Crystal	Theory	C-H distance in the transition state (breaking bond) [Å]	Magnitude of the transition state's imaginary frequency (rigid slab) [cm-1]	Net Bader charge on the adsorbate in the transition state [e]	Zero-point correction to the forward barrier [eV]
CH2C(CH)O* → CH2C(C)O* + H* on Al/Cu-terminated η2-CuAl(001) (axes b < c < a)	rev-vdW-DF2	1.98	661	-2.32	-0.15